Simulation summary

We ran HSE06 on ZnPbHgSnS₄ (Pmm2) and found that its ΔH_f is -0.4 eV/atom.
We ran N12 on Hf₂SnSb₃ (P4̄m2) and found that its ΔH_f is -0.5 eV/atom.